Simulation summary

Compound  Space group  Functional  Result
Mn2NiGe  F-43m  r2SCAN meta-GGA  mean Bader charge on manganese atoms 0.46 e; mean Bader charge on nickel atoms -0.39 e; mean Bader charge on germanium atoms -0.53 e
Ba2CaPt2  Immm  r2SCAN meta-GGA  R at λ = 450 nm 39 %; R at λ = 550 nm 37 %; R at λ = 633 nm 43 %; R at λ = 650 nm 44 %